Formula & System & Functional & Remark & Al 2p3/2 chemical shift referenced to the substrate's own Al 2p3/2 line [eV] \\
\hline
bare a-Al$_{2}$O$_{3}$ & surface Al atom (bonded to 5 O; 2.5 Å below the adsorbate-free surface's top heavy atom) beside reacted InMe3 (split into C2H6In (on O) and CH3 (on Al)), at a coverage of 0.90/nm² & HSE06 ΔSCF on r2SCAN+rVV10 geometries & its lab check passed, but had no case like this; one small patch, and a learned potential made the glass; other products may be lower & 0.55 \\